TlBa₃I₂ (thallium barium iodide) in Immm, No. 71 / r2SCAN+rVV10 / real part of the dielectric constant at a wavelength of 633 nm: 1.2 / Im(ε) at 633 nm: 7.0
Mg-Au-Zn compound MgAu₄Zn₂ in I4/mmm, No. 139 / r2SCAN / real part of the dielectric constant at a wavelength of 633 nm: -23 / Im(ε) at 633 nm: 17